Calculated properties

Y11Ge10 (space group I4/mmm), (213) surface by DFT (r2SCAN) → surface energy 1.17 J/m^2